Computed values

crystal; symmetry; functional; result
Ni4FeO5; C2/m, No. 12; r²SCAN+U; "ρ 6.57 g/cm^3; decomposition energy ΔEd (compound minus competing phases) 30 meV atom⁻¹"
BaCaCuHgO4; P4mm; r2SCAN meta-GGA; "ρ 6.23 g/cm^3; decomposition energy ΔEd (compound minus competing phases) 77 meV atom⁻¹; atomization energy per atom 4.30 eV per atom"